Simulation summary

trigonal Li₆PN in P3̄m1, no. 164 (SL with (m, n) = (2, 2)) was studied in LDA, where its orientationally averaged effective hole mass (harmonic average) equals 0.603 m₀.
W3Te5O in Cm was studied in rVV10, where its orientationally averaged effective hole mass (harmonic average) equals 0.928 m₀, its G_VRH equals 22.29 GPa, its isotropic Young's modulus in the Voigt–Reuss–Hill (VRH) scheme equals 56.49 GPa and its Poisson's ratio (Voigt–Reuss–Hill average) equals 0.267.